## Si at the (10-13)[1-210] symmetric tilt grain boundary in hcp Ru, substituting on the most compressed Ru site, one solute atom per 0.67 nm²
r2SCAN results
remark: this method missed its lab check
segregation energy relative to a substitutional site in bulk Ru (negative = favorable segregation): -0.33 eV